First-principles data

Compound	System	Method	Remark	Minimum bond distance r_min(Si–Si) [angstrom]	Longest Si–Si bond length [angstrom]	Surface–adsorbate Si–Pt bond length [angstrom]
bare Si(100) in the p(2×2) buckled-dimer reconstruction	surface Si atom (bonded to 3 Si, and to Pt of the adsorbate; 0.3 Å below the adsorbate-free surface's top heavy atom) beside reacted Pt(MeCp)Me3 (split into C8H13Pt (on Si) and CH3 (on Si)), adsorption density 0.85 nm⁻²	r²SCAN+rVV10	other products may be lower	2.34	2.43	2.37